According to DFT-PBEsol, B<sub>2</sub>PSb [R3m] (under biaxial strain of +1% in the (0001) plane) (remark: without LO-TO splitting) has a highest Γ-point phonon frequency of 756 cm⁻¹.

According to DFT-PBEsol, CdZn<sub>2</sub>Se<sub>2</sub>Te [P3m1] (remark: without LO-TO splitting) has a highest Γ-point phonon frequency of 225 cm⁻¹.